formula & space group & case & functional & remark & result \\
\hline
Au$_{6}$GaMg$_{5}$ & C2/m & neutral $\mathrm{V_{Mg}}$ defect (next to 8 Au and 6 Mg), 24-atom cell & LDA & doubtful & density of states within about 0.4 eV of the Fermi level 0.306 states/eV per atom \\
CaPtGe & P21/c & - & r2SCAN+SOC & - & density of states within about 0.4 eV of the Fermi level 0.249 states/eV per atom \\
Ba$_{4}$InMg & P4/mmm & - & optB88-vdW & - & density of states within about 0.4 eV of the Fermi level 1.076 states/eV per atom \\
C$_{3}$Nb$_{5}$W & P3m1 & $\mathrm{Zr_{W}}$ defect, 1 in 4 & PBEsol & - & density of states within about 0.4 eV of the Fermi level 0.483 states/eV per atom \\
Ba$_{6}$FO$_{5}$ & C2/m & $\mathrm{S_{O}}$ defect (site 3 of 3), 1 in 15 & HSE06 & - & density of states within about 0.4 eV of the Fermi level 0.176 states/eV per atom \\
Ga$_{3}$GeSr$_{2}$Zn$_{4}$ & C222 & $\mathrm{Al_{Ga}}$ defect (4-fold site), 1 in 9 & r²SCAN & - & density of states within about 0.4 eV of the Fermi level 0.332 states/eV per atom \\
Ag$_{3}$Al$_{2}$CoTi$_{2}$ & C222 & - & PBEsol & - & density of states within about 0.4 eV of the Fermi level 0.674 states/eV per atom \\
Ge$_{3}$Mg$_{6}$SiY$_{4}$ & P1 & - & r²SCAN & - & density of states within about 0.4 eV of the Fermi level 0.460 states/eV per atom; energy of mixing from Y2Mg3Si2 and Y2Mg3Ge2 in the C2/m structure 1.301 meV/atom \\
Mg$_{4}$PdPt$_{2}$Zn & C2/m & - & r2SCAN-L & - & density of states within about 0.4 eV of the Fermi level 0.333 states/eV per atom \\
Ga$_{2}$La$_{6}$NO & Fm$\bar{3}$m & neutral $\mathrm{La_{i}}$ defect, 30-atom cell & r2SCAN+D3(BJ)-ATM & - & density of states within about 0.4 eV of the Fermi level 0.666 states/eV per atom \\
Hf$_{3}$NZn$_{3}$ & Fd$\bar{3}$m & - & OFR2 & - & density of states within about 0.4 eV of the Fermi level 0.581 states/eV per atom \\
AlAs$_{3}$Ga$_{5}$N$_{3}$ & P31m & - & PBEsol & - & density of states within about 0.4 eV of the Fermi level 0.151 states/eV per atom; shear modulus (Hill average) 42.04 GPa; Young's modulus (Hill average) 110.4 GPa; elastic constant C11 145.6 GPa; elastic constant C12 80.37 GPa; elastic constant C13 56.46 GPa \\
A15 CoV$_{3}$ & - & - & GAM & - & density of states within about 0.4 eV of the Fermi level 1.108 states/eV per atom \\
Cu$_{3}$Zn & C2/m & neutral $\mathrm{Cu_{Zn}}$ defect, 32-atom cell & HSEsol & - & density of states within about 0.4 eV of the Fermi level 0.207 states/eV per atom \\
AgBa$_{2}$Cu & R3m & - & r²SCAN & - & density of states within about 0.4 eV of the Fermi level 0.747 states/eV per atom \\
C$_{2}$Nb$_{2}$TiW & Pm & - & BEEF-vdW & - & density of states within about 0.4 eV of the Fermi level 0.529 states/eV per atom \\
NiPd$_{5}$ & R32 & - & HSE06 & - & density of states within about 0.4 eV of the Fermi level 0.710 states/eV per atom; spin polarisation near the Fermi level -67.25 %; largest spin moment on one atom 1.247 μB \\
Ag$_{9}$AlZn$_{2}$ & P4/mmm & - & r2SCAN-L & - & density of states within about 0.4 eV of the Fermi level 0.297 states/eV per atom \\
Sn2GeTe4 & P-1 & Al substituting for Sn, 1 in 10 & PBEsol & - & density of states within about 0.4 eV of the Fermi level 0.369 states/eV per atom \\
CS$_{3}$Sc$_{4}$ & Cmmm & - & HSE06 & - & density of states within about 0.4 eV of the Fermi level 0.247 states/eV per atom \\
GeRhSc$_{2}$Si & C2/m & neutral $\mathrm{V_{Sc}}$ defect (6-fold site), 30-atom cell & PBEsol & - & density of states within about 0.4 eV of the Fermi level 0.539 states/eV per atom \\
CdSn6ZnO8 & Pm & - & r²SCAN & - & density of states within about 0.4 eV of the Fermi level 0.126 states/eV per atom \\
Ir$_{3}$Y$_{5}$ & P6$_{3}$/mcm & $\mathrm{Ca_{Y}}$ defect (14-fold site), 1 in 20 & PBEsol & - & density of states within about 0.4 eV of the Fermi level 0.667 states/eV per atom \\
Ti5Ru6Zn & C2/m & - & optB86b-vdW & - & density of states within about 0.4 eV of the Fermi level 0.514 states/eV per atom \\